DFT results

r²SCAN ΔSCF on r²SCAN+rVV10 geometries run on bare AlN (101̄0) substrate, surface Al atom (bonded to 3 N, and to O of the adsorbate; 0.1 Å above the adsorbate-free surface's top heavy atom) beside reacted MoO2Cl2 (split into ClMoO2 (on Al and N) and Cl (on Al)), θ = 1.08 nm⁻² (remark: its lab check passed, but had no case like this; its calibration, in a metal, may not carry over; other products may be lower) finished: binding energy Eb of the aluminum 2p3/2 level with respect to the vacuum level of the surface without adsorbates (calibrated to one measured line) = 78.34 eV
r²SCAN run on BN [F-43m], H on N's site, charge +1, 1 unpaired electron finished: nearest-neighbor H–B distance = 1.22 Å, k_stretch(H–B) for the nearest B = 12.1 eV/Å², distance from H to each of its 2nd to 3rd closest B neighbors = 1.97 Å, bond-stretching force constant between hydrogen and each of its 2nd to 3rd closest boron atoms = -0.4 eV/Å², distance between H and its 4th closest B neighbour = 1.98 Å, spring constant along the line from hydrogen to the 4th closest boron atom = -0.3 eV/Å²
r²SCAN run on RuAl (ruthenium monoaluminide) [Pm3̄m, No. 221], brittle cleavage parallel to the (100) crystallographic plane, cleaved between atomic layers 1.49 Å apart, one surface Ru-terminated and the other Al-terminated (remark: r2SCAN probably overstates the clean faces' magnetism) finished: unrelaxed separation energy at an opening displacement of 0.15 Å = 0.137 J/m², unrelaxed separation energy at an opening displacement of 0.3 Å = 0.488 J/m², unrelaxed separation energy at an opening displacement of 0.45 Å = 0.950 J/m², unrelaxed separation energy at an opening displacement of 0.6 Å = 1.484 J/m², unrelaxed separation energy at an opening displacement of 0.67 Å = 1.743 J/m², unrelaxed separation energy at an opening displacement of 0.8 Å = 2.221 J/m²
GGA-PBEsol run on wurtzite-type Al₀.₇₅Sc₀.₂₅N with boron substituted on 8.33% of the cation sites, (0001) thin film under -2% biaxial strain, one quasirandom Al₃₂Sc₁₂B₄N₄₈ supercell (remark: not checked against measurements) finished: a lattice parameter = 3.147 Å, lattice parameter c = 5.051 Å
r²SCAN run on Bi₂GaLa [P6/mmm, No. 191], r2SCAN-relaxed structure (remark: without dispersion, so weakly bound layers or chains may lie too far apart) finished: ρ₀λ product along a (constant mean free path approximation) = 50.2 ×10⁻¹⁶ Ω m², (ρ₀λ)_c, constant mean free path = 19.0 ×10⁻¹⁶ Ω m², resistivity-mean free path product ρλ in the constant-λ approximation (from the orientationally averaged conductivity) = 32.5 ×10⁻¹⁶ Ω m²
r²SCAN+rVV10 run on GaN in the flat-layer P6_3/mmc-type hexagonal structure (planarity imposed), with Zn on 4.17% and Si on 4.17% of cation sites, cell and ions relaxed to zero stress, single Ga₄₄Zn₂Si₂N₄₈ SQS cell (remark: the same calculation in HSE06 missed its lab check) finished: calculated Eg (counting any defect levels) = 1.91 eV
GGA-PBEsol run on perovskite SrTiO₃ with 1 Ga substituting for Ti and 1 H interstitial per 8 formula units, stress-free P1 cell, most stable ordering found, pseudocubic frame with a ≤ b ≤ c (remark: not checked against measurements; functionals disagree on whether it's polar; omits the quantum motion that keeps real SrTiO3 non-polar; includes local shifts around the defects) finished: site-averaged Ti polar displacement δa = 0.016 Å, average polar displacement of Ti along b = 0.090 Å, site-averaged Ti polar displacement δc = 0.023 Å
r²SCAN+rVV10//rev-vdW-DF2 run on the reaction cyclo[CH(SiH)CHCHCHCH]* → (Cp)* + SiH* on Ru/Si-terminated CsCl-type RuSi(110) (remark: the same calculation in rev-vdW-DF2 missed its lab check; the saddle has no imaginary mode on a rigid slab) finished: activation energy from the adsorbed reactant = 0.72 eV
ωB97M-V//ωB97X-D3(BJ) run on gas-phase dissociation ReO2(OMe) → ReO(OMe) + O (remark: not checked against measurements) finished: BDE(0 K) = 6.75 eV
r²SCAN+rVV10 run on borophosphosilicate glass with three B and two P to 14 Si (modelled as Si28B6P4O75), one He atom, at one cell's lowest site, centred 2.92 Å from the nearest atom of the undisturbed glass, closest contact He to O 2.94 Å, at rest (remark: the glass is a bond-switching model) finished: guest harm. vib. freq. (highest, glass fixed) = 130 cm⁻¹, 2nd highest harmonic frequency of the guest (host atoms fixed) = 70 cm⁻¹
rev-vdW-DF2 run on the reaction H2* + Br* → HBr* + H* on Al/Sc-terminated Al3Sc(111) (remark: this method missed its lab check) finished: activation energy relative to the separately adsorbed reactants = 1.40 eV
binary-encounter-Bethe (BEB) theory on Hartree-Fock orbitals with an ωB97M-V threshold run on gaseous In(OMe), name: methoxoindium (remark: not checked against measurements) finished: peak electron-impact total ionization cross section (TICS) = 8.80 Å², electron energy E_max at peak ionization cross section = 79 eV
HSE06 (partly with r²SCAN force constants) + T-matrix and Boltzmann transport run on zinc-blende GaAs [F-43m], P on As's site, neutral, 1e20 defects/cm³ (remark: the same calculation in r2SCAN missed its lab check) finished: κL (300 K, boundary MFP 20 nm) = 6.90 W/mK, κL (300 K, boundary MFP 100 nm) = 15.3 W/mK, κL (300 K, boundary MFP 1000 nm) = 28.9 W/mK
HSE06-D3(BJ)//r²SCAN+rVV10 run on Cl-covered Si(110), reaction SiH4(g) + Cl* → H* + SiH3Cl(g) (exchange with a surface group; the two bonds swap partners) at a surface Si atom, 1.25 nm² cell (remark: not checked against measurements; includes the strain of a crowded layer) finished: activation energy from the adsorbed state = 2.23 eV, transition-state energy relative to the separated reactants = 2.03 eV, energy barrier of the reverse surface reaction, from adsorbed products = 2.74 eV, effective energy barrier including the desorption step (largest climb from any state to any later state) = 2.23 eV
optB88-vdW//rev-vdW-DF2 run on HCl adsorbed on Mo/N-terminated β-Mo2N(001) (remark: the same calculation in rev-vdW-DF2 missed its lab check on binding energies; some starts fell apart, so it may be short-lived) finished: harmonic ΔG_ads at 200 °C, 10 Pa = 0.51 eV, harmonic ΔG_ads at 300 °C, 10 Pa = 0.70 eV, harmonic ΔG_ads at 400 °C, 10 Pa = 0.89 eV
PBE0-D3(BJ)/SMD//B3LYP-D4 with no outer waters run on aqueous conversion of [VO2Cl2]⁻ (tetrahedral, singlet) to [VO2Cl2(H2O)]⁻ (trigonal bipyramidal, singlet), reaction balanced with liquid water (remark: not checked against measurements) finished: standard Gibbs energy change (ΔG°, 25 °C) = 31.0 kJ mol⁻¹